Simulation summary

Formula; Method; Interface energy [J/m²]
c-BN(001)/NiAl interface; r2SCAN meta-GGA; 3.79
4H-SiC(0001̄)/Au₃Zn interface; r2SCAN meta-GGA; 1.61
GaAs(100)/ScPd₂Ga interface; r2SCAN meta-GGA; 0.73
4H-SiC(0001)/IrGe interface; r2SCAN meta-GGA; 1.23
Si(100)/ZrSi₂ interface, with segregated H; r2SCAN meta-GGA; 1.00
Na on GaSb(001); r2SCAN meta-GGA; -1.29
Si(111)/Hf₅Si₃ interface, with segregated Se; r2SCAN meta-GGA; 0.57
GaN(0001̄)/VSb₂ interface; r2SCAN meta-GGA; 0.76
Ta2Se on InP(110); r2SCAN meta-GGA; 0.36
Si(100)/ZrSi₂ interface, with segregated Zn; r2SCAN meta-GGA; 1.03
Ta2Si on Si(001), with segregated La; r2SCAN meta-GGA; 1.02
ZnO(0001̄)/Zr₂Ni interface; r2SCAN meta-GGA; -6.96